- Ti₃IrN (Cmcm): r2SCAN lowest plasma frequency of any direction 2.02 eV, highest plasma frequency of any direction 3.14 eV, plasma frequency along a 2.81 eV, plasma frequency along b 2.02 eV, plasma frequency along c 3.14 eV, root-mean-square Fermi velocity 3.29 10⁵ m/s
- TaMoTe₄ (Pmn2₁): r2SCAN+D4 lowest plasma frequency of any direction 1.28 eV, highest plasma frequency of any direction 3.14 eV, plasma frequency along a 3.14 eV, plasma frequency along b 1.92 eV, plasma frequency along c 1.28 eV, root-mean-square Fermi velocity 3.67 10⁵ m/s
- NbGe (P2₁3): r2SCAN lowest plasma frequency of any direction 3.96 eV, highest plasma frequency of any direction 3.96 eV, plasma frequency along a 3.96 eV, plasma frequency along b 3.96 eV, plasma frequency along c 3.96 eV, root-mean-square Fermi velocity 5.31 10⁵ m/s
- LiSb₂Te₄ (R3̄m): r2SCAN+D4 lowest plasma frequency of any direction 2.17 eV, highest plasma frequency of any direction 3.32 eV, plasma frequency along a 3.32 eV, plasma frequency along b 3.32 eV, plasma frequency along c 2.17 eV, root-mean-square Fermi velocity 5.20 10⁵ m/s
- rock-salt ZrN (Fm-3m): r2SCAN lowest plasma frequency of any direction 8.93 eV, highest plasma frequency of any direction 8.93 eV, plasma frequency along a 8.93 eV, plasma frequency along b 8.93 eV, plasma frequency along c 8.93 eV, root-mean-square Fermi velocity 10.59 10⁵ m/s
- HfTa₅C₆ (C2/m): r2SCAN lowest plasma frequency of any direction 6.37 eV, highest plasma frequency of any direction 6.92 eV, plasma frequency along a 6.61 eV, plasma frequency along b 6.92 eV, plasma frequency along c 6.51 eV, root-mean-square Fermi velocity 8.34 10⁵ m/s
- nickel monosilicide (NiSi) (Pmmn): r2SCAN lowest plasma frequency of any direction 4.79 eV, highest plasma frequency of any direction 5.40 eV, plasma frequency along a 4.92 eV, plasma frequency along b 4.79 eV, plasma frequency along c 5.40 eV, root-mean-square Fermi velocity 6.60 10⁵ m/s
- ZrNi2Al5 (I4/mmm): r2SCAN lowest plasma frequency of any direction 2.87 eV, highest plasma frequency of any direction 4.74 eV, plasma frequency along a 4.74 eV, plasma frequency along b 4.74 eV, plasma frequency along c 2.87 eV, root-mean-square Fermi velocity 5.82 10⁵ m/s
- Nb₅N₆ (P6₃/mcm): r2SCAN lowest plasma frequency of any direction 2.64 eV, highest plasma frequency of any direction 2.95 eV, plasma frequency along a 2.64 eV, plasma frequency along b 2.64 eV, plasma frequency along c 2.95 eV, root-mean-square Fermi velocity 2.72 10⁵ m/s